Simulation summary

HSEsol gives Ta2WSiC4 (space group P3m1) (+1.6% biaxial strain in the (0001) plane, other dimensions held) a density of states within about 0.2 eV of the Fermi energy of 0.374 states/eV per atom, a strain energy per atom of 9.841 meV/atom and a half-trace of the in-plane stress tensor (compression negative) of 7.640 GPa.

DFT (LDA) gives V2CoC (space group R3m) (on the lattice of V2IrC) a density of states within about 0.2 eV of the Fermi energy of 0.946 states/eV per atom, an average electron speed at the Fermi level of 2.102 10⁵ m/s, a spin polarization ratio near the Fermi energy of -4.20 % and a maximum spin magnetic moment on a single atom of 0.588 μ_B.

r2SCAN+SOC gives PdPt<sub>2</sub>Sb<sub>2</sub> (space group R-3m) (-2% uniaxial strain along [1-100]) a density of states within about 0.2 eV of the Fermi energy of 0.366 states/eV per atom.

r2SCAN+D4 gives Sr3CdIn2 (space group P4/mmm) a density of states within about 0.2 eV of the Fermi energy of 0.581 states/eV per atom.

r2SCAN+rVV10 predicts that NiCu<sub>2</sub>In<sub>4</sub> (space group R-3m) has a density of states within about 0.2 eV of the Fermi energy of 0.410 states/eV per atom.

DFT (PBEsol) predicts that Sm<sub>2</sub>Ag<sub>2</sub>ZnHgGa<sub>4</sub> (space group C222) has a density of states within about 0.2 eV of the Fermi energy of 2.436 states/eV per atom, a spin polarization ratio near the Fermi energy of 80.55 % and a maximum spin magnetic moment on a single atom of 5.432 μ_B.

WC predicts that GaSiSb (space group P-3m1) has a density of states within about 0.2 eV of the Fermi energy of 0.070 states/eV per atom.

DFT (PBEsol) gives LiTeF<sub>6</sub> (space group Fm-3m) a density of states within about 0.2 eV of the Fermi energy of 0.441 states/eV per atom, a modulus of rigidity (Hill average) of 12.95 GPa, a Hill Young's modulus E<sub>H</sub> of 33.86 GPa, a c<sub>11</sub> of 54.37 GPa, a c<sub>12</sub> of 16.72 GPa and a c<sub>44</sub> of 10.04 GPa.

TM predicts that NbAu<sub>4</sub> (space group I4/m) (-0.8% uniaxial strain along [001]) has a density of states within about 0.2 eV of the Fermi energy of 0.964 states/eV per atom, a strain energy per atom of 0.306 meV/atom and a σ (uniaxial, tension positive) of -0.517 GPa.

DFT (PBEsol) predicts that ZrBiSe (space group Immm) (on the lattice of ZrSbSe) has a density of states within about 0.2 eV of the Fermi energy of 0.195 states/eV per atom.

HSE12+SOC gives PtAg2 (space group I4/mmm) a density of states within about 0.2 eV of the Fermi energy of 0.277 states/eV per atom and an average electron speed at the Fermi level of 11.69 10⁵ m/s.

DFT (LDA) gives NbWAl (space group Imma) a density of states within about 0.2 eV of the Fermi energy of 0.634 states/eV per atom.

DFT (r2SCAN) gives InAl<sub>2</sub>P<sub>3</sub> (space group Immm) (on the lattice of GaAl2P3) a density of states within about 0.2 eV of the Fermi energy of 0.356 states/eV per atom.

r2SCAN+SOC predicts that Ta<sub>3</sub>Mo<sub>3</sub>Sb<sub>2</sub> (space group R32) has a density of states within about 0.2 eV of the Fermi energy of 0.494 states/eV per atom.

LAK predicts that Y2InCu3 (space group P4mm) (on the lattice of Y2AgCu3) has a density of states within about 0.2 eV of the Fermi energy of 0.469 states/eV per atom.

OFR2 predicts that MgYZn<sub>2</sub>In (space group I-4m2) has a density of states within about 0.2 eV of the Fermi energy of 0.446 states/eV per atom.

DFT (LDA) predicts that Au3Zn (space group P4/mmm) has a density of states within about 0.2 eV of the Fermi energy of 0.268 states/eV per atom and an average electron speed at the Fermi level of 11.54 10⁵ m/s.

DFT (r2SCAN) predicts that MgHfIr<sub>2</sub> (space group Fm-3m) has a density of states within about 0.2 eV of the Fermi energy of 0.067 states/eV per atom.

BLYP predicts that Sc3Zn2Ga (space group P-3m1) (+1.6% biaxial strain in the (0001) plane, other dimensions held) has a density of states within about 0.2 eV of the Fermi energy of 0.850 states/eV per atom.

OFR2 predicts that Ti<sub>2</sub>RhPtGa<sub>2</sub> (space group P-6m2) has a density of states within about 0.2 eV of the Fermi energy of 0.600 states/eV per atom.

r2SCAN+rVV10 gives ScTiPd<sub>4</sub>Al<sub>2</sub> (space group P4/mmm) a density of states within about 0.2 eV of the Fermi energy of 0.537 states/eV per atom.

DFT (r2SCAN) predicts that BaMgZnGa<sub>2</sub> (space group I-4m2) (+2% uniaxial strain along [110], other dimensions held) has a density of states within about 0.2 eV of the Fermi energy of 0.420 states/eV per atom, a strain energy per atom of 2.425 meV/atom and a σ (uniaxial, tension positive) of 1.581 GPa.

DFT (r2SCAN) predicts that CaNiAg (space group Imma) has a density of states within about 0.2 eV of the Fermi energy of 0.460 states/eV per atom, a Drude plasma energy ħω_p averaged over directions of 3.786 eV and a direction-averaged ρλ of 17.55 10⁻¹⁶ Ω m².

PBEsol+D3(BJ) gives CuAsS (space group P-3m1) (-2.4% biaxial strain in the (10-10) plane) a density of states within about 0.2 eV of the Fermi energy of 0.244 states/eV per atom, a strain energy per atom of 7.837 meV/atom and a half-trace of the in-plane stress tensor (compression negative) of -2.861 GPa.